Calculated properties

[PBEsol] Ca3WO6 [P21/c], +1.5% biaxial strain in the (100) plane: strain energy per atom = 3.903 meV per atom, mean in-plane stress σ∥ (positive = tensile) = 3.486 GPa
[PBEsol] A15 tungsten, -1.5% uniaxial strain along [110]: strain energy per atom = 3.984 meV per atom, longitudinal stress in uniaxial tension (+) or compression (−) = -5.189 GPa
[MS0] CdMgGe [#216], +2.25% uniaxial strain along [111], other dimensions held: strain energy per atom = 2.369 meV per atom, longitudinal stress in uniaxial tension (+) or compression (−) = 1.663 GPa
[PET-OMat-S (machine-learned potential)] GaFe3N [#63], +1.5% biaxial strain in the (001) plane: strain energy per atom = 3.374 meV per atom, mean in-plane stress σ∥ (positive = tensile) = 3.149 GPa
[GAM] In2B2PAs3 [#8], +1.5% biaxial strain in the (010) plane, other dimensions held: strain energy per atom = 4.854 meV per atom, mean in-plane stress σ∥ (positive = tensile) = 2.584 GPa
[MACE-MPA-0 (machine-learned potential)] Ba2YInAg2S2Se4 [C2/m], +0.75% uniaxial strain along [100]: strain energy per atom = 0.224 meV per atom, longitudinal stress in uniaxial tension (+) or compression (−) = 0.364 GPa
[PET-OMAD-S (machine-learned potential)] zinc-blende cadmium selenide, +2.4% biaxial strain in the (110) plane, other dimensions held: strain energy per atom = 11.16 meV per atom, mean in-plane stress σ∥ (positive = tensile) = 2.513 GPa
[EAM (force field)] Ag2Pd3 [#123], +2% biaxial strain in the (001) plane, other dimensions held: strain energy per atom = 11.51 meV per atom, mean in-plane stress σ∥ (positive = tensile) = 5.552 GPa
[PET-OMat-S (machine-learned potential)] CoV [#221], +3% uniaxial strain along [111]: strain energy per atom = 7.376 meV per atom, longitudinal stress in uniaxial tension (+) or compression (−) = 6.484 GPa
[LDA] AgF2H [#166], -1% biaxial strain in the (0001) plane: strain energy per atom = 0.151 meV per atom, mean in-plane stress σ∥ (positive = tensile) = -0.173 GPa
[r²SCAN] ZnMgSSe [#6], -1.6% biaxial strain in the (001) plane: strain energy per atom = 4.102 meV per atom, mean in-plane stress σ∥ (positive = tensile) = -1.833 GPa
[PET-OMAD-S (machine-learned potential)] bismuth oxytelluride [#139], +1.6% biaxial strain in the (100) plane: strain energy per atom = 3.559 meV per atom, mean in-plane stress σ∥ (positive = tensile) = 1.600 GPa